{"compound": "AlAs (aluminium arsenide)", "system": "substitutional Er on the Al site (Er_Al)", "method": "DD-RSH-CAM", "remark": "this charge state isn't settled", "Er–As nearest-neighbour bond length for charge +2 [Å]": 2.79, "erbium displacement from the lattice site in the +2 charge state [Å]": 0.98, "Er–As nearest-neighbour bond length for charge +1 [Å]": 2.72, "erbium displacement from the lattice site in the +1 charge state [Å]": 0.57, "Er–As nearest-neighbour bond length for charge 0 [Å]": 2.69, "erbium displacement from the lattice site in the 0 charge state [Å]": 0.15}
{"compound": "GaAs (gallium monoarsenide)", "system": "substitutional Er on the Ga site (Er_Ga)", "method": "DD-RSH-CAM", "remark": "this charge state isn't settled", "Er–As nearest-neighbour bond length for charge +1 [Å]": 2.69, "erbium displacement from the lattice site in the +1 charge state [Å]": 0.57}